First-principles data

formula	system	method	remark	formation energy taking Co(s), CH4(g), NH3(g) and H2(g) as the reference states [eV]
Co(iPr-dad) adsorbed on Si-terminated CoSi2(111)	iPr-dad: 1,4-diisopropyl-1,4-diazabutadiene	RPBE//rev-vdW-DF2	the same calculation in rev-vdW-DF2 missed its lab check	8.68